Calculated properties

formula	case	functional	remark	initial-state O 1s binding-energy shift (relative to its element's mean in the defect-free film) [eV]	initial-state O 1s binding-energy shift (relative to the same atom without the defect) [eV]
amorphous gallium zinc oxide with an atomic Ga:Zn ratio of 1:2	O atom (neighbours Ga at 1.78 Å (which has 4 O), Zn at 1.91 Å (4 O), Zn at 1.94 Å (5 O); 3.29 Å from the defect) at an O vacancy holding one H (charge -1; as H on metal; the missing O was bonded to 2 Ga and 1 Zn; nearest metals Zn at 1.8 Å, Ga at 1.9 Å, Ga at 2.1 Å, Zn at 2.7 Å and Ga at 3.4 Å)	r2SCAN	not checked against measurements; a learned potential made the glass; metals trap two of the electrons, and in HSE06 such forms are almost never as stable as charge +1; without the cell's charged background, about 0.2 eV higher per unit of positive charge; with the core hole its sign may differ	-0.52	-0.59
amorphous 1:4:1 indium-gallium-zinc oxide	O atom (bonded to 1 Ga and 2 Zn; 2.73 Å from the defect) at an O vacancy (charge +2; the missing O was bonded to 2 Ga and 1 Zn; nearest metals Ga at 2.3 Å, Zn at 2.4 Å, Ga at 2.6 Å, Ga at 3.5 Å and Ga at 3.6 Å)	r2SCAN	not checked against measurements; a learned potential made the glass; without the cell's charged background, about 0.2 eV higher per unit of positive charge; with the core hole its sign may differ	-0.43	0.41
amorphous indium gallium oxide with an atomic In:Ga ratio of 2:1	O atom (bonded to 2 In and 1 Ga; to 3 In and 1 Ga without the defect; 3.93 Å from the defect) at an O vacancy holding one H (charge -1; as H on metal; the missing O was bonded to 2 In and 2 Ga; nearest metals In at 1.9 Å, Ga at 1.9 Å, Ga at 2.1 Å, In at 2.6 Å and Ga at 3.5 Å)	r2SCAN	not checked against measurements; a learned potential made the glass; metals trap two of the electrons, and in HSE06 such forms are almost never as stable as charge +1; without the cell's charged background, about 0.2 eV higher per unit of positive charge; with the core hole its sign may differ	-0.27	-0.42
amorphous gallium zinc oxide with an atomic Ga:Zn ratio of 1:5	O atom (bonded to 1 Ga and 3 Zn; 3.74 Å from the defect) at an O vacancy holding two H (charge 0; as two H on metals; the missing O was bonded to 1 Ga and 3 Zn; nearest metals Ga at 1.8 Å, Zn at 2.0 Å, Zn at 2.7 Å, Zn at 2.8 Å and Zn at 3.1 Å)	r2SCAN	not checked against measurements; a learned potential made the glass; with the core hole its sign may differ	-0.01	-0.06
amorphous indium gallium oxide with an atomic In:Ga ratio of 1:2	O atom (bonded to 2 In and 2 Ga; to 2 In and 1 Ga without the defect; 3.39 Å from the defect) at an O vacancy (charge +2; the missing O was bonded to 1 In and 2 Ga; nearest metals In at 2.4 Å, Ga at 2.5 Å, Ga at 2.6 Å, Ga at 2.8 Å and Ga at 3.2 Å)	r2SCAN	not checked against measurements; a learned potential made the glass; includes a lasting rearrangement of the glass; without the cell's charged background, about 0.2 eV higher per unit of positive charge; with the core hole its sign may differ	-0.45	0.35
amorphous In-Zn oxide (In:Zn = 1:3)	O atom (bonded to 1 In and 3 Zn; 3.79 Å from the defect) at an O vacancy (charge 0; the missing O was bonded to 4 Zn; nearest metals Zn at 1.6 Å, Zn at 1.8 Å, Zn at 1.9 Å, Zn at 2.1 Å and Zn at 3.5 Å)	r2SCAN	not checked against measurements; a learned potential made the glass; with the core hole its sign may differ	0.39	0.18
amorphous 1:3:6 indium-gallium-zinc oxide	O atom (bonded to 2 Ga and 1 Zn; 2.57 Å from the defect) at an O vacancy holding one H (charge +1; as H on metal; the missing O was bonded to 1 Ga and 3 Zn; nearest metals Zn at 1.7 Å, Zn at 2.1 Å, Ga at 2.7 Å, Zn at 2.7 Å and Ga at 3.5 Å)	r2SCAN	not checked against measurements; a learned potential made the glass; without the cell's charged background, about 0.2 eV higher per unit of positive charge; with the core hole its sign may differ	0.18	-0.12
amorphous gallium zinc oxide with an atomic Ga:Zn ratio of 2:1	O atom (bonded to 2 Ga and 1 Zn; 3.17 Å from the defect) at an O vacancy (charge 0; the missing O was bonded to 2 Ga and 1 Zn; nearest metals Ga at 1.4 Å, Zn at 1.7 Å, Ga at 1.8 Å, Zn at 3.3 Å and Ga at 3.5 Å)	r2SCAN	not checked against measurements; a learned potential made the glass; with the core hole its sign may differ	-0.11	0.14
amorphous In-Ga-Zn oxide (In:Ga:Zn = 3:2:1)	O atom (bonded to 3 In and 1 Ga; 2.31 Å from the defect) at interstitial H (charge +1; as a hydroxyl; nearest metals Ga at 2.4 Å, In at 2.5 Å, In at 2.8 Å, In at 2.9 Å and In at 3.0 Å)	r2SCAN	not checked against measurements; a learned potential made the glass; without the cell's charged background, about 0.2 eV higher per unit of positive charge; with the core hole its sign may differ	0.50	0.14
a-Ga$_2$O$_3$	O atom (bonded to 3 Ga; 3.04 Å from the defect) at interstitial H (charge -1; as H on metal; nearest metals Ga at 1.5 Å, Ga at 2.4 Å, Ga at 3.1 Å, Ga at 3.2 Å and Ga at 3.3 Å)	r2SCAN	not checked against measurements; a learned potential made the glass; usually not the lowest form at this charge; without the cell's charged background, about 0.2 eV higher per unit of positive charge; with the core hole its sign may differ	0.04	-0.20
amorphous 5:1:6 indium-gallium-zinc oxide	O atom (bonded to 3 In and 1 Zn; 2.64 Å from the defect) at interstitial H (charge +1; as a hydroxyl; nearest metals In at 2.6 Å, Zn at 2.7 Å, In at 2.8 Å, In at 2.8 Å and Ga at 2.9 Å)	r2SCAN	not checked against measurements; a learned potential made the glass; without the cell's charged background, about 0.2 eV higher per unit of positive charge; with the core hole its sign may differ	-0.09	0.23
amorphous indium zinc oxide with an atomic In:Zn ratio of 1:1	O atom (bonded to 1 In and 3 Zn; 2.95 Å from the defect) at interstitial H (charge -1; as H on metal; nearest metals In at 1.8 Å, In at 1.9 Å, Zn at 2.9 Å, Zn at 3.0 Å and Zn at 3.2 Å)	r2SCAN	not checked against measurements; a learned potential made the glass; usually not the lowest form at this charge; without the cell's charged background, about 0.2 eV higher per unit of positive charge; with the core hole its sign may differ	-0.33	-0.24
amorphous 2:1:1 indium-gallium-zinc oxide	O atom (bonded to 3 In and 1 Ga; 3.38 Å from the defect) at an O vacancy holding one H (charge -1; as H on metal; the missing O was bonded to 1 In, 1 Ga and 1 Zn; nearest metals Zn at 1.5 Å, Ga at 1.8 Å, In at 2.0 Å, Ga at 2.7 Å and Zn at 3.5 Å)	r2SCAN	not checked against measurements; a learned potential made the glass; the structure isn't a minimum in HSE06; it may ionize in a larger cell; metals trap two of the electrons, and in HSE06 such forms are almost never as stable as charge +1; without the cell's charged background, about 0.2 eV higher per unit of positive charge; with the core hole its sign may differ	0.23	0.00
low-density non-crystalline InGaZnO$_4$ (mass density 5.24 g/cm³)	O atom (bonded to 1 In and 2 Zn; to 2 In and 2 Zn without the defect; 1.92 Å from the defect) at an O vacancy with one H 2.3 Å away (charge +1; as H on metal; the missing O was bonded to 1 In, 1 Ga and 1 Zn; the metals nearest to the vacant site are In at 2.1 Å, Zn at 2.4 Å, Ga at 3.3 Å, In at 3.5 Å and Zn at 3.7 Å)	r2SCAN	not checked against measurements; a learned potential made the glass; includes a lasting rearrangement of the glass; without the cell's charged background, about 0.2 eV higher per unit of positive charge; with the core hole its sign may differ	-0.09	0.19
amorphous indium gallium oxide with an atomic In:Ga ratio of 3:1	O atom (bonded to 2 In and 1 Ga; 3.34 Å from the defect) at an O vacancy (charge +2; the missing O was bonded to 2 In and 1 Ga; nearest metals Ga at 2.1 Å, In at 2.5 Å, In at 2.7 Å, In at 3.1 Å and In at 3.2 Å)	r2SCAN	not checked against measurements; a learned potential made the glass; without the cell's charged background, about 0.2 eV higher per unit of positive charge; with the core hole its sign may differ	0.36	0.36
amorphous gallium zinc oxide with an atomic Ga:Zn ratio of 5:1	O atom (bonded to 3 Ga; to 2 Ga and 1 Zn without the defect; 2.23 Å from the defect) at an O vacancy holding two H (charge 0; as two H on metals; the missing O was bonded to 3 Ga; nearest metals Ga at 1.7 Å, Ga at 1.9 Å, Ga at 2.1 Å, Zn at 2.9 Å and Ga at 3.0 Å)	r2SCAN	not checked against measurements; a learned potential made the glass; with the core hole its sign may differ	-0.02	0.25